First-principles data

PET-OMAD-S (machine-learned potential) predicts that an atomically thin sheet of ZrSnTi2Se8 has a mixing enthalpy ΔH_mix with respect to ZrTiSe4 and SnTiSe4 in the same 2D structure of 16.26 meV atom⁻¹.